Calculated properties

Calculations on the (010) surface of CrMo$_{4}$W$_{4}$ [No. 69] (14.0 Å thick) with SG4 yield a WF of 4.23 eV.